Calculations on MgMoPt6 [P4/mmm] with HSE06 (remark: doubtful: it includes the strain energy of another functional's geometry) yield a formation enthalpy of -0.5 eV atom⁻¹. Calculations on CsSnH [P21/m] with rSCAN (remark: doubtful: it includes the strain energy of another functional's geometry) yield a formation enthalpy of -0.3 eV atom⁻¹. Calculations on Ta3Ru [Pm-3n] with PET-MAD-S 1.6 (machine-learned potential) yield a formation enthalpy of -0.2 eV atom⁻¹. With r2SCAN, we obtain for HfNb2RuN4 [P3m1] a formation enthalpy of -0.8 eV atom⁻¹.